According to HISS, an N vacancy with added O near the interface of Al2O3 on GaN(0001) (4.1 Å into the GaN from interface 1, the Ga face, (0001), of GaN against Al2O3) (remark: one site in one model; not checked against measurements) has a passivation energy referenced to molecular O$_{2}$ (negative = exothermic, E$_{F}$ at mid-gap of GaN) of -5.63 eV and a passivation reaction energy (negative if exothermic) from H2O, releasing H2 (Fermi level at mid-gap of GaN) of -2.87 eV.
At the HISS level, a near-interface Ga dangling bond (three N neighbours) with an extra O, Al$_{2}$SiO$_{5}$ on GaN(0001) (0.8 Å from the Al$_{2}$SiO$_{5}$/Ga-face GaN(0001) interface (interface 1), on the GaN side) (remark: one site in one model; the site was built around H, so may be tight; a lower structure may be missing; the passivant also bonds to other atoms; includes a wider rearrangement of the stack; not checked against measurements) shows a passivation energy referenced to molecular O$_{2}$ (negative = exothermic, E$_{F}$ at mid-gap of GaN) of -1.75 eV and a passivation reaction energy (negative if exothermic) from H2O, releasing H2 (Fermi level at mid-gap of GaN) of 1.01 eV.
According to DFT-HSE06, a Si dangling bond (backed by three N) after O addition, near the interface of Si$_{3}$N$_{4}$ on the polar faces of GaN (GaN(000$\bar{1}$)/a-Si$_{3}$N$_{4}$, N face, interface 2, distance 1.0 Å into a-Si$_{3}$N$_{4}$) (remark: one site in one model; the site was built around H, so may be tight; a lower structure may be missing; the passivant also bonds to other atoms; its rebonding leaves an atom further out short of a bond; not checked against measurements) has a passivation energy referenced to molecular O$_{2}$ (negative = exothermic, E$_{F}$ at mid-gap of GaN) of -2.45 eV and a passivation reaction energy (negative if exothermic) from H2O, releasing H2 (Fermi level at mid-gap of GaN) of 0.17 eV.